Computed values

LDA gives wurtzite ZnO with germanium substituted on 2.08% of cation sites and a compensating cation-vacancy concentration of 2.08% of cation sites (zero pressure, one Zn46GeO48 SQS, single-domain state) (remark: not checked against measurements) an elastic stiffness constant C11 of 204 GPa, an elastic stiffness constant C12 of 126 GPa, an elastic stiffness constant C13 of 112 GPa, an elastic stiffness constant C33 of 222 GPa and an elastic stiffness constant C44 of 36 GPa.

r²SCAN+rVV10 on rescaled r²SCAN geometries gives one Ar atom captured by the W monovacancy in tungsten mononitride (Pm-3m, cubic) (V_W-trapped Ar, 3 W/7 N coordination, host N relaxed away from lattice sites, V_W formation counted, referenced to Ar(g) and pure W) (remark: not checked against measurements) a dissolution energy neglecting zero-point vibrations of 7.44 eV and an energy of dissolution (r2SCAN ZPVE included) of 7.49 eV.

HSE06-D3(BJ)//r²SCAN+rVV10 predicts that the reaction O-H* + Ta(NMe2)5 → O-Ta(NMe2)4* + HNMe2 (first ligand exchange) on hydroxylated monoclinic ZrO2(-111) surface bearing 4.5 bridging OH per nm² (calculated in a cell of 1.33 square nanometers) (remark: r2SCAN+rVV10 missed its lab check on barriers; the path ends above the lowest product, and the step's own rise may be far lower) has an overall kinetic barrier (largest E_later − E_earlier over all pairs of states, counting desorption) of 0.77 eV.

PBEsol predicts that perovskite (SrTiO3)_8 containing 1 substitutional Pb at Sr positions (stress-free, space group R3, pseudocubic axes a ≤ b ≤ c) (remark: not checked against measurements) has a lattice parameter along the a axis of 3.899 Å, a b-axis lattice constant of 3.899 Å, a unit-cell edge length c of 3.899 Å, a unit-cell volume per formula unit (V/Z) of 59.27 Å³ and an average cation–anion–cation bond angle between linked octahedra of 170.0 degrees.

harmonic transition-state theory on r²SCAN+rVV10//rev-vdW-DF2 predicts that the reaction Al(CH3)3I* → Al(CH3)3* + I* on Al-terminated D023-ZrAl3(110) (remark: the same calculation in rev-vdW-DF2 missed its lab check on barriers; only an estimate, as no saddle converged) has a log10 of the reverse rate coefficient in s⁻¹ per surface site at 300 °C, for unit coverages of the reacting species of 5.8.

rev-vdW-DF2 predicts that CH3CH2O on Ru(0001) precovered with C10H14 (p-cymene) at 0.6 per nm² (1.59 nm² cell, cymene: p-cymene) (remark: this method missed its lab check on clean surfaces) has an E_form (ref. CH4(g), H2O(g), H2(g)) of 0.79 eV.

r²SCAN on r²SCAN+rVV10 geometries predicts that a C atom (bonded to H, N and 2 C; one of 2 alike) of intact adsorbed SiH3(NiPr2) on bare (-111) surface of monoclinic HfO2 (θ = 0.76 nm⁻²) (remark: at best metastable, as a reacted form is lower) has an initial-state Bader charge of C (no core hole) of 0.38 e, a Bader charge on core-ionised C, counting the hole's positive charge of -0.71 e, a ΔN_Bader of the adsorbate (core-hole state minus ground state, overestimates charge transfer) of 0.15 and a range (max − min) of C 1s shifts over like atoms in the initial-state approximation of 0.11 eV.

TASK on r²SCAN geometries gives MgZnO2 (Pmc21) with Si on 6.25% of the Zn sites (1.3×10²¹ cm⁻³) (ordered alloy, periodic array of neutral dopants, at the undoped r2SCAN lattice, no spin-orbit coupling) (remark: the same calculation in HSE06 missed its lab check) an optical band gap widening of the undoped host with the same number of electrons in the rigid-band model of 1.508 eV, an optical effective mass of the undoped host in the rigid-band approximation at the same electron concentration of 0.599 m_e and a rigid-band unscreened plasma energy of the pristine host at equal electron density of 2.47 eV.

r²SCAN ΔSCF on r²SCAN+rVV10 geometries gives a Cl atom (in Cl3Si; bonded to Si; Cl-Si 2.21 Å) of the adsorbed product of the step N-H* + SiCl4 → N-SiCl3* + HCl on AlN(10-10), with one NH2 on each top Al and one H on each top N (coverage 1.08 per nm²) (remark: not checked against measurements; the product may have lower forms) a ΔBE(Cl 2p3/2) vs. Cl bonded to Si in SiCl4(g) of -4.61 eV, a Cl 2p3/2 binding-energy shift excluding final-state relaxation, relative to Cl bound to Si in gaseous SiCl4 of -3.36 eV and a Cl 2p3/2 BE shift due to final-state effects, referenced to Cl bound to Si in SiCl4 vapor of -1.25 eV.

rev-vdW-DF2 predicts that AlCl2I* → AlCl2* + I* on θ-CuAl2(101) (Al/Cu-terminated) has an Al–I distance in the transition state, breaking bond of 4.17 Å, a ν‡ (magnitude of the imaginary frequency, fixed slab) of 18 cm-1, a net adsorbate charge at the transition state from Bader analysis of -0.29 e and a ZPVE correction to the forward barrier height of 0.00 eV.

r²SCAN ΔSCF gives an O atom (neighbours In at 2.04 Å (which has 5 O), In at 2.12 Å (6 O), In at 2.23 Å (6 O), Zn at 2.25 Å (5 O); 3.05 Å from the defect) at an O vacancy (charge +2; the missing O was bonded to 2 In, 1 Ga and 1 Zn; nearest metals In at 2.3 Å, Zn at 2.5 Å, Ga at 2.8 Å, In at 2.8 Å and Ga at 3.0 Å) in amorphous In-Ga-Zn oxide (In:Ga:Zn = 1:1:2) (remark: not checked against measurements; a learned potential made the glass; without the cell's charged background, about 0.2 eV higher per unit of positive charge) an O 1s XPS binding energy shift vs. the mean over O atoms in the defect-free film of -0.24 eV.

r²SCAN+rVV10 gives an F atom (in ClF; bonded to Cl) of reacted ClF3 (split into ClF (on Pt) and 2 × F (on Pt)) on adsorbate-free Pt (111) facet (θ = 0.94 nm⁻²) (remark: other products may be lower) a length of the F–Cl bond of 1.69 Å and a perpendicular height above the outermost heavy atom of the adsorbate-free substrate of 2.9 Å.